Simulation summary

1. ScTi₂N₃ (#71): r²SCAN lowest principal resistivity ρ_min at 300 K (phonon scattering only) 17.13 uOhm cm
2. Mn₃Pt₁₂Ga (#229): GGA-PBEsol lowest principal resistivity ρ_min at 300 K (phonon scattering only) 12.42 uOhm cm, mean spin polarisation of the phonon-limited current 45 %, magnitude of the mean phonon-limited current spin polarization 45 %, max. current spin polarization P_max over all directions (e–ph scattering only) 45 %
3. Sm2InGe2 (P4/mbm): r²SCAN lowest principal resistivity ρ_min at 300 K (phonon scattering only) 35.71 uOhm cm
4. Nd₅Th₃P₈ (#166): r²SCAN lowest principal resistivity ρ_min at 300 K (phonon scattering only) 16.42 uOhm cm
5. Sc₃Pt₂In₃ (#189): r²SCAN lowest principal resistivity ρ_min at 300 K (phonon scattering only) 16.42 uOhm cm
6. AuCu3-type YIn₃ (#221): GGA-PBEsol lowest principal resistivity ρ_min at 300 K (phonon scattering only) 12.74 uOhm cm, maximum-to-minimum directional resistivity ratio 1.00, phonon contribution to the electrical resistivity at 77 K (Ziman formula) 2.48 uOhm cm, phonon-limited TCR at 300 K 0.348 % per K, electron momentum relaxation time at 300 K (Drude model) 9.3 fs, ħω_p (PBEsol) 6.44 eV
7. Hf₄C₃N (#12): r²SCAN lowest principal resistivity ρ_min at 300 K (phonon scattering only) 11.14 uOhm cm, maximum-to-minimum directional resistivity ratio 1.08, phonon-limited resistivity at 77 K from the Ziman formula (r2SCAN) 1.02 uOhm cm, phonon-limited (1/ρ)(dρ/dT) at T = 300 K from r2SCAN 0.489 % per K, r2SCAN Drude scattering time τ at 300 K 15.6 fs, r2SCAN plasma frequency 5.23 eV
8. Ta₅N₆ (#193): r²SCAN lowest principal resistivity ρ_min at 300 K (phonon scattering only) 112.57 uOhm cm
9. CaZnAl₃ (#107): GGA-PBEsol lowest principal resistivity ρ_min at 300 K (phonon scattering only) 7.53 uOhm cm, maximum-to-minimum directional resistivity ratio 4.87, phonon contribution to the electrical resistivity at 77 K (Ziman formula) 1.26 uOhm cm, phonon-limited TCR at 300 K 0.384 % per K, electron momentum relaxation time at 300 K (Drude model) 21.9 fs, ħω_p (PBEsol) 4.67 eV
10. SrPdIn₄ (#63): r²SCAN lowest principal resistivity ρ_min at 300 K (phonon scattering only) 14.47 uOhm cm
11. Hf₂NiGa₃ (#166): GGA-PBEsol lowest principal resistivity ρ_min at 300 K (phonon scattering only) 27.05 uOhm cm, maximum-to-minimum directional resistivity ratio 1.49, phonon contribution to the electrical resistivity at 77 K (Ziman formula) 6.27 uOhm cm, phonon-limited TCR at 300 K 0.353 % per K, electron momentum relaxation time at 300 K (Drude model) 10.9 fs, ħω_p (PBEsol) 3.60 eV
12. CaGaGe (P63/mmc): GGA-PBEsol lowest principal resistivity ρ_min at 300 K (phonon scattering only) 57.39 uOhm cm, maximum-to-minimum directional resistivity ratio 1.25, phonon contribution to the electrical resistivity at 77 K (Ziman formula) 10.93 uOhm cm, phonon-limited TCR at 300 K 0.355 % per K, electron momentum relaxation time at 300 K (Drude model) 14.3 fs, ħω_p (PBEsol) 2.36 eV
13. Li2Ag5Cd5 (C2/m): r²SCAN lowest principal resistivity ρ_min at 300 K (phonon scattering only) 5.88 uOhm cm
14. Mn₅Co₆As (#65): GGA-PBEsol lowest principal resistivity ρ_min at 300 K (phonon scattering only) 24.85 uOhm cm
15. Nd₂NiSb₄ (#115): r²SCAN lowest principal resistivity ρ_min at 300 K (phonon scattering only) 22.74 uOhm cm
16. Hf4CN3 (R-3m): GGA-PBEsol lowest principal resistivity ρ_min at 300 K (phonon scattering only) 11.88 uOhm cm, maximum-to-minimum directional resistivity ratio 1.31, phonon contribution to the electrical resistivity at 77 K (Ziman formula) 1.49 uOhm cm, phonon-limited TCR at 300 K 0.432 % per K, electron momentum relaxation time at 300 K (Drude model) 7.0 fs, ħω_p (PBEsol) 7.37 eV
17. YRhAl (#62): GGA-PBEsol lowest principal resistivity ρ_min at 300 K (phonon scattering only) 28.11 uOhm cm, maximum-to-minimum directional resistivity ratio 4.40, phonon contribution to the electrical resistivity at 77 K (Ziman formula) 7.41 uOhm cm, phonon-limited TCR at 300 K 0.358 % per K, electron momentum relaxation time at 300 K (Drude model) 8.8 fs, ħω_p (PBEsol) 3.61 eV
18. FeB-type TiSi: GGA-PBEsol lowest principal resistivity ρ_min at 300 K (phonon scattering only) 19.48 uOhm cm, maximum-to-minimum directional resistivity ratio 1.02, phonon contribution to the electrical resistivity at 77 K (Ziman formula) 1.49 uOhm cm, phonon-limited TCR at 300 K 0.421 % per K, electron momentum relaxation time at 300 K (Drude model) 41.1 fs, ħω_p (PBEsol) 2.46 eV
19. TbZrPt₆ (#123): GGA-PBEsol lowest principal resistivity ρ_min at 300 K (phonon scattering only) 10.64 uOhm cm, maximum-to-minimum directional resistivity ratio 1.02, phonon contribution to the electrical resistivity at 77 K (Ziman formula) 2.00 uOhm cm, phonon-limited TCR at 300 K 0.350 % per K, electron momentum relaxation time at 300 K (Drude model) 28.8 fs, ħω_p (PBEsol) 3.99 eV
20. Mn5Si3-type Zr5Si3 (P63/mcm): r²SCAN lowest principal resistivity ρ_min at 300 K (phonon scattering only) 25.52 uOhm cm
21. ZrCuGe (#62): r²SCAN lowest principal resistivity ρ_min at 300 K (phonon scattering only) 23.37 uOhm cm
22. Ti3NbC4 (Cmmm): r²SCAN lowest principal resistivity ρ_min at 300 K (phonon scattering only) 15.22 uOhm cm
23. ScZr₂N₃ (#71): GGA-PBEsol lowest principal resistivity ρ_min at 300 K (phonon scattering only) 10.02 uOhm cm, maximum-to-minimum directional resistivity ratio 1.39, phonon contribution to the electrical resistivity at 77 K (Ziman formula) 0.64 uOhm cm, phonon-limited TCR at 300 K 0.472 % per K, electron momentum relaxation time at 300 K (Drude model) 9.0 fs, ħω_p (PBEsol) 6.98 eV
24. Pr₂IrZn (#11): r²SCAN lowest principal resistivity ρ_min at 300 K (phonon scattering only) 46.47 uOhm cm
25. Nb₂B₃ (#63): r²SCAN lowest principal resistivity ρ_min at 300 K (phonon scattering only) 9.11 uOhm cm
26. LaNi₄In₆ (#121): r²SCAN lowest principal resistivity ρ_min at 300 K (phonon scattering only) 50.17 uOhm cm
27. CrB-type ScSi (#63): r²SCAN lowest principal resistivity ρ_min at 300 K (phonon scattering only) 8.71 uOhm cm
28. Sc₃CO₂ (#71): GGA-PBEsol lowest principal resistivity ρ_min at 300 K (phonon scattering only) 10.90 uOhm cm, maximum-to-minimum directional resistivity ratio 1.25, phonon contribution to the electrical resistivity at 77 K (Ziman formula) 0.39 uOhm cm, phonon-limited TCR at 300 K 0.502 % per K, electron momentum relaxation time at 300 K (Drude model) 16.7 fs, ħω_p (PBEsol) 4.88 eV
29. Nb₃Cu (#129): r²SCAN lowest principal resistivity ρ_min at 300 K (phonon scattering only) 20.84 uOhm cm
30. Dy₂Hg₃Sn₃ (#47): GGA-PBEsol lowest principal resistivity ρ_min at 300 K (phonon scattering only) 21.23 uOhm cm, maximum-to-minimum directional resistivity ratio 1.10, phonon contribution to the electrical resistivity at 77 K (Ziman formula) 4.88 uOhm cm, phonon-limited TCR at 300 K 0.341 % per K, electron momentum relaxation time at 300 K (Drude model) 7.1 fs, ħω_p (PBEsol) 5.59 eV
31. BiPtSe (#198): GGA-PBEsol lowest principal resistivity ρ_min at 300 K (phonon scattering only) 43.13 uOhm cm, maximum-to-minimum directional resistivity ratio 1.00, phonon contribution to the electrical resistivity at 77 K (Ziman formula) 8.70 uOhm cm, phonon-limited TCR at 300 K 0.347 % per K, electron momentum relaxation time at 300 K (Drude model) 9.1 fs, ħω_p (PBEsol) 3.53 eV
32. La₃ZnN (#62): GGA-PBEsol lowest principal resistivity ρ_min at 300 K (phonon scattering only) 149.17 uOhm cm, maximum-to-minimum directional resistivity ratio 1.34, phonon contribution to the electrical resistivity at 77 K (Ziman formula) 36.88 uOhm cm, phonon-limited TCR at 300 K 0.349 % per K, electron momentum relaxation time at 300 K (Drude model) 7.7 fs, ħω_p (PBEsol) 1.90 eV